| Crystal | Space group | System | Functional | Result |
|---|---|---|---|---|
| TaNbSe5 | No. 107 | - | DFT-PBE | E_form -0.28 eV per atom |
| PbCdS2 | No. 160 | at 2 GPa | PET-OMat-S (machine-learned potential) | atomic volume 29.2 Å³/atom |
| V3Mn9O16 | No. 5 | - | PBE+U | unit-cell parameter a 8.695 Å; lattice constant b 8.622 Å; lattice parameter c 8.918 Å; cell angle beta (conventional cell) 90.10 ° |
| MgZnSn2O6 | No. 146 | - | SevenNet-0 (machine-learned potential) | compression modulus 143 GPa |
| zirconium disulphide (ZrS2) | No. 29 | +1.5% uniaxial strain along [100] | PET-OMAD-S (machine-learned potential) | ΔE vs. the undeformed cell 1.772 meV atom⁻¹; uniaxial stress (tension positive) 1.965 GPa |
| CuAu-ordered AlGaN2 | P-4m2 | - | DFT (LDA) | atomic volume 10.7 Å³/atom |
| PrMnSn4 | No. 10 | - | DFT-PBE | unit-cell parameter a 4.501 Å; lattice constant b 4.554 Å; lattice parameter c 15.27 Å; cell angle beta (conventional cell) 98.40 ° |
| Ni2GeSi | No. 25 | - | DFT-PBE | unit-cell parameter a 2.567 Å; lattice constant b 3.600 Å; lattice parameter c 5.970 Å; density 6.565 g cm⁻³; average nearest-neighbor distance ⟨dNN⟩ 2.376 Å |
| Cu5AuSn2 | Amm2 | - | PET-OMat-S (machine-learned potential) | atomic volume 15.5 Å³/atom |
| Ru3Co2Ni | No. 65 | - | DFT-PBE | D(E) averaged from about 0.2 eV below to about 0.2 eV above EF 1.224 states/eV per atom; spin polarization ratio near the Fermi energy 1.60 %; maximum local spin moment 0.860 Bohr magnetons |
| In2AlGaAsSb3 | Amm2 | +1.8% shear strain between [001] and [010] | DFT (LDA) | ΔE vs. the undeformed cell 1.032 meV atom⁻¹; shear stress 0.616 GPa |
| CrFeCo2N4 | Cm | -1.5% biaxial strain in the (001) plane | DFT-PBEsol | atomic volume 9.3 Å³/atom |